At the r²SCAN level, ScZr2Pd3 [P4/mmm] shows a λ_dip (reflectance) of 410 nm and a reflectivity at the bottom of the spectral dip of 25 %.

At the r²SCAN level, Sc3RhPtGa3Ge [P-6] shows a λ_dip (reflectance) of 420 nm and a reflectivity at the bottom of the spectral dip of 45 %.

According to r²SCAN, Mg6In5Bi [Immm] has a λ_dip (reflectance) of 740 nm and a reflectivity at the bottom of the spectral dip of 75 %.

At the r²SCAN level, SrRu4P3 [P4/mmm] shows a λ_dip (reflectance) of 510 nm and a reflectivity at the bottom of the spectral dip of 42 %.

At the r²SCAN level, ScHf2N3 [P-3m1] shows a λ_dip (reflectance) of 420 nm and a reflectivity at the bottom of the spectral dip of 4 %.

At the r²SCAN level, ZrNiCuGa [F-43m] shows a λ_dip (reflectance) of 520 nm and a reflectivity at the bottom of the spectral dip of 40 %.

According to r²SCAN, Hf4ZrN6 [Cmcm] has a λ_dip (reflectance) of 560 nm and a reflectivity at the bottom of the spectral dip of 16 %.

At the r²SCAN level, Sc2IrZn16 [R3m] shows a λ_dip (reflectance) of 500 nm and a reflectivity at the bottom of the spectral dip of 53 %.

At the r²SCAN level, Cu6InGa [Pmm2] shows a λ_dip (reflectance) of 480 nm and a reflectivity at the bottom of the spectral dip of 33 %.

At the r2SCAN+rVV10 level, BaPtSb [P63/mmc] shows a λ_dip (reflectance) of 410 nm and a reflectivity at the bottom of the spectral dip of 17 %.

According to r²SCAN, Ti3Ni12Si [P4/mmm] has a λ_dip (reflectance) of 560 nm and a reflectivity at the bottom of the spectral dip of 61 %.

According to r²SCAN, La3FeSn [Pm-3m] has a λ_dip (reflectance) of 470 nm and a reflectivity at the bottom of the spectral dip of 48 %.

At the r²SCAN level, ScAg2Ga2 [R-3m] shows a λ_dip (reflectance) of 420 nm and a reflectivity at the bottom of the spectral dip of 48 %.

At the r²SCAN level, Y2Ir3ZnGa4 [P-4m2] shows a λ_dip (reflectance) of 520 nm and a reflectivity at the bottom of the spectral dip of 49 %.

According to r²SCAN, ZrCu2As2 [P-3m1] has a λ_dip (reflectance) of 650 nm and a reflectivity at the bottom of the spectral dip of 44 %.

According to r²SCAN, Zr6SnBi2 [P-62m] has a λ_dip (reflectance) of 490 nm and a reflectivity at the bottom of the spectral dip of 34 %.

According to r²SCAN, shandite-type Ni3In2Se2 has a λ_dip (reflectance) of 440 nm and a reflectivity at the bottom of the spectral dip of 41 %.

According to r²SCAN, ScHfNiRu [F-43m] has a λ_dip (reflectance) of 470 nm and a reflectivity at the bottom of the spectral dip of 40 %.

According to r²SCAN, FeIr3Al2 [P4/mmm] has a λ_dip (reflectance) of 610 nm and a reflectivity at the bottom of the spectral dip of 46 %.

At the r²SCAN level, MgRhAs [P-62m] shows a λ_dip (reflectance) of 410 nm and a reflectivity at the bottom of the spectral dip of 38 %.

According to r²SCAN, Y6Mg23 [Fm-3m] has a λ_dip (reflectance) of 630 nm and a reflectivity at the bottom of the spectral dip of 63 %.

At the r²SCAN level, DyIr2B2 [Fddd] shows a λ_dip (reflectance) of 690 nm and a reflectivity at the bottom of the spectral dip of 33 %.

At the r²SCAN level, CaAuAl3 [I4mm] shows a λ_dip (reflectance) of 420 nm and a reflectivity at the bottom of the spectral dip of 56 %.

According to r²SCAN, TiZn2In [P4/mmm] has a λ_dip (reflectance) of 420 nm and a reflectivity at the bottom of the spectral dip of 34 %.

According to r²SCAN, B2 HfRh has a λ_dip (reflectance) of 530 nm and a reflectivity at the bottom of the spectral dip of 25 %.

At the r²SCAN level, BaPd2Si [P63/mmc] shows a λ_dip (reflectance) of 550 nm and a reflectivity at the bottom of the spectral dip of 44 %.

At the r²SCAN level, Mg3Ru2CuSn3 [P-62m] shows a λ_dip (reflectance) of 550 nm and a reflectivity at the bottom of the spectral dip of 43 %.

According to r²SCAN, Hf4AlGe [I422] has a λ_dip (reflectance) of 530 nm and a reflectivity at the bottom of the spectral dip of 44 %.

According to r²SCAN, TiVMoGa [F-43m] has a λ_dip (reflectance) of 540 nm and a reflectivity at the bottom of the spectral dip of 53 %.

According to r2SCAN+rVV10, In2SnBi2 [C2/m] has a λ_dip (reflectance) of 440 nm and a reflectivity at the bottom of the spectral dip of 72 %.

According to r²SCAN, Lu3Ni6Si2 [Im-3m] has a λ_dip (reflectance) of 400 nm and a reflectivity at the bottom of the spectral dip of 42 %.

At the r²SCAN level, Pd2TiSb [P4/mmm] shows a λ_dip (reflectance) of 650 nm and a reflectivity at the bottom of the spectral dip of 45 %.